At the DFT (r2SCAN) level, c-Si(001) (21.8 Å thick hydrogen-passivated film) shows an electron affinity of 3.94 eV. According to DFT (PBE), WMoGeSi3(010) (Amm2) (t_film = 6.8 Å) (remark: doubtful: it includes the strain energy of another functional's geometry) has a surface energy of 2.06 J/m².